Computed values

Crystal & System & Method & Remark & Total energy difference with respect to the wurtzite phase [meV per formula unit] \\
\hline
Zn+Hf co-substituted AlN in the zinc blende structure (cation site fractions: Zn 25%, Hf 25%) & fully relaxed, single Al$_{24}$Zn$_{12}$Hf$_{12}$N$_{48}$ SQS & GGA-PBEsol & not checked against measurements & 46.5 \\
layered hexagonal AlN co-doped with 4.17 cat% Ca and 4.17 cat% Si, held flat & fully relaxed, single Al$_{44}$Ca$_{2}$Si$_{2}$N$_{48}$ SQS & r²SCAN+rVV10 & not checked against measurements & 243.0 \\